NiPt6Au in P4/mmm, tetragonal by r2SCAN+SOC => MAE/V 0.062 MJ/m³, magnetocrystalline energy 0.047 meV per magnetic atom
Fe7Pt in Im-3m, cubic by DFT-PBEsol => current-weighted electron mean free path at 300 K 31 nm, current spin polarization (majority spin positive) 78 %
Sr2AuGa3Al4 in P-4m2 by DFT-r2SCAN => magnitude of the Au quadrupole coupling constant 253 MHz, highest pure quadrupole resonance frequency of gold 126 MHz
PtCuAu in Cmcm, 197Au Mössbauer spectrum by DFT-r2SCAN => Mössbauer quadrupole splitting of gold 0.91 mm/s, electric field gradient (EFG) Vzz at gold nuclei 8.00 ×10²¹ V/m², electric field gradient asymmetry η at the gold nucleus 0.66
melt-quenched amorphous SiLaOx (Si:La = 83:17) by r2SCAN+U with HSE06's shift (remark: a learned potential made the glass) => theoretical E_Tauc 6.695 eV, RI at 633 nm 1.578
La4Pt2Cu5 in P2/m, monoclinic by DFT-r2SCAN => electric field gradient (EFG) Vzz at platinum nuclei 30.6 ×10²¹ V/m², electric field gradient asymmetry η at the platinum nucleus 0.62
NaTeF6 in P312, trigonal by DFT-HSE06 => maximum absolute local magnetic moment on Te (atomic-sphere integration) 0.15 μ_B, maximum absolute local magnetic moment on F (atomic-sphere integration) 0.12 μ_B
Ce3Au3Bi4 in I-43d, cubic, absolute temperature 600 K by r2SCAN+rVV10 => lattice heat conductivity 0.76 W m⁻¹ K⁻¹, κL at 100 nm grain size 0.58 W m⁻¹ K⁻¹, lattice contribution to the thermal diffusivity 0.50 mm²/s
Sc6WO12 in R-3, Mn on Sc's site, in the growth that favours it most by r2SCAN with HSE06 band edges (remark: further charges may be stable) => E_form (EF at midgap) 0.35 eV
Pd5Au2Te in I4/mmm, tetragonal, Mössbauer hyperfine parameters of 197Au by DFT-r2SCAN => Mössbauer quadrupole splitting of gold 0.35 mm/s, electric field gradient (EFG) Vzz at gold nuclei 3.26 ×10²¹ V/m², electric field gradient asymmetry η at the gold nucleus 0.00
AgRu2(P2O7)2 in P-1, triclinic, absolute temperature 300 K by DFT-r2SCAN => percentage share of four-phonon interactions in the scattering of heat-conducting phonons 25
monolayer BiOCl on Pd(111) by r2SCAN+rVV10 with HSE06 band edges (remark: this method failed a lab check: a barrier's change between two contacts, against spectra) => electron Schottky barrier -0.039 eV
Fe3NiAs4 in Pm, monoclinic by r2SCAN+SOC => MAE/V 0.14 MJ/m³, magnetocrystalline energy 0.032 meV per magnetic atom
AgCrHfS4 in Imma, orthorhombic by r2SCAN+SOC => magnetocrystalline energy 0.029 meV per magnetic atom
ordered CuInTe0.5S1.5 in C2, monoclinic, manganese replacing copper, under the most favorable growth conditions for the defect by r2SCAN with HSE06 band edges (remark: further charges may be stable) => formation energy in the +1 charge state with the Fermi level at the valence band maximum -0.32 eV
NiAs-type BaO in P63/mmc, Y on Ba's site, in the growth that favours it most by r2SCAN with HSE06 band edges (remark: further charges may be stable) => E_form (EF at midgap) -0.56 eV
L10 CoPd by r2SCAN+SOC => orbital contribution to the Pd magnetic moment with spins oriented along the c axis 0.037 μ_B, Pd orbital magnetic moment (spin quantization axis along a) 0.031 μ_B
Zr2MnZn in P4/mmm, tetragonal by DFT-r2SCAN => antiferromagnetic ordering temperature 877 K, TMF 1390 K, asymptotic Curie temperature 1320 K, bandwidth of spin-wave excitations 599 meV
Ba3NS in C2/c, monoclinic by r2SCAN+rVV10 => heat of formation -1.3 eV/atom
LaFe2Al9 in I41/amd, tetragonal by DFT-r2SCAN => avg. Bader charge (Fe) -3.59 e, avg. Bader charge (Al) 0.65 e
Rh2(SO4)3 in R-3, rhombohedral, absolute temperature 600 K by DFT-r2SCAN => lattice heat conductivity 1.6 W m⁻¹ K⁻¹, lattice contribution to thermal conductivity in the isotopically pure limit 1.6 W m⁻¹ K⁻¹, κL at 100 nm grain size 1.5 W m⁻¹ K⁻¹, lattice contribution to the thermal diffusivity 0.56 mm²/s, anharmonic linewidth/frequency (heat-capacity-weighted, %) 4.3
V6NiSb in Pm-3, cubic by DFT-r2SCAN => Curie temp. 61 K, TMF 89 K, asymptotic Curie temperature 89 K
Ba6Sn2P in P21/c by DFT-r2SCAN => total magnetic moment per atom 0.0 μ_B/atom
ZnO in P63mc, hexagonal, interstitial hydrogen atom, under the most favorable growth conditions for the defect by r2SCAN with HSE06 band edges => E_form (EF at midgap) 0.46 eV